Computed values

1. HoB12 (Fm-3m): r2SCAN energy of the highest-frequency phonon mode 130 meV
2. Ag2CO3 (P21/m): r2SCAN strongest infrared line wavenumber 1408 cm^-1, integrated intensity of the strongest infrared absorption band 1694 km/mol, sum of infrared (IR) band intensities 3494 km/mol, largest ω_LO among the polar modes 1497 cm^-1
3. Pr3Si2O7Cl3 (P21), at a temperature of 600 K: r2SCAN median mean free path (MFP) of heat-conducting phonons 8.7 nm, median group velocity v_g of the heat carriers 2.8 km s⁻¹, median relaxation time τ of the heat carriers 3.3 ps
4. Mg(H2PO4)2·4H2O (P-1), free holes: r²SCAN with spin–orbit coupling (remark: The holes are so heavy that they may hop rather than move in bands, which the calculation assumes) Seebeck coefficient at 900 K and a carrier concentration of 1e+18 cm⁻³ 815 μV K⁻¹, Seebeck coefficient at 900 K and a carrier concentration of 1e+19 cm⁻³ 616 μV K⁻¹, Seebeck coefficient at 900 K and a carrier concentration of 1e+20 cm⁻³ 418 μV K⁻¹, Seebeck coefficient at 900 K and a carrier concentration of 1e+21 cm⁻³ 220 μV K⁻¹
5. TaMoN (P4/nmm), conduction electrons: r²SCAN with spin–orbit coupling (remark: The undoped crystal's own electrons and holes change the coefficient by 10 μV/K or more up to 10²¹ per cm³ at 300 K, up to 10²¹ at 600 K and up to 10²¹ at 900 K, and the second set's often at heavier doping and lower temperature too. Those values, of which some even have their sign reversed, hang on the overlap, and on giving electrons and holes the same relaxation time. r2SCAN can close a real gap. HSE06 gives these bands no gap) Seebeck coefficient at 900 K and a carrier concentration of 1e+18 cm⁻³ 7 μV K⁻¹, Seebeck coefficient at 900 K and a carrier concentration of 1e+19 cm⁻³ 7 μV K⁻¹, Seebeck coefficient at 900 K and a carrier concentration of 1e+20 cm⁻³ 7 μV K⁻¹, Seebeck coefficient at 900 K and a carrier concentration of 1e+21 cm⁻³ 10 μV K⁻¹
6. BiNiO3 (R3), at a temperature of 300 K: r²SCAN+U median mean free path (MFP) of heat-conducting phonons 73 nm, median group velocity v_g of the heat carriers 2.4 km s⁻¹, median relaxation time τ of the heat carriers 23 ps
7. Cu4O3 (I41/amd), at a temperature of 300 K: r2SCAN lattice thermal conductivity (k_L) 15 W/m-K, lattice thermal conductivity without isotope scattering 16 W/m-K, lattice thermal conductivity of a polycrystal with 100 nm grains 9.6 W/m-K, lattice heat diffusivity 5.4 mm²/s, C_V 2.81 MJ/(m³ K), heat-capacity-weighted anharmonic linewidth-to-frequency ratio in percent 1.1
8. ordered Mg0.75Zn0.25Se (P-43m), conduction electrons: HSE06 with spin–orbit coupling Seebeck coefficient at 900 K and a carrier concentration of 1e+18 cm⁻³ -427 μV K⁻¹, Seebeck coefficient at 900 K and a carrier concentration of 1e+19 cm⁻³ -236 μV K⁻¹, Seebeck coefficient at 900 K and a carrier concentration of 1e+20 cm⁻³ -86 μV K⁻¹